Calculated properties

Within DD-r2SCAN, interstitial F in monoclinic HfO2 in P21/c (net spin 1 μB at charge 0 and 0 μB at charge -1, in a metastable form at charge 0) (remark: the host also self-traps holes; such barriers missed their lab check, and real ones can be far lower) is found to have a Marcus capture barrier (hole capture at charge -1) of 0.00 eV.
Within HISS, a sulfur substitutional (S_Si) in c-elemental silicon (spin-polarized, total moment 1 μB at charge state +1 and 0 μB at charge state 0) (remark: such barriers missed their lab check, and real ones can be far lower) is found to have a Marcus capture barrier (electron capture at charge +1) of 0.54 eV.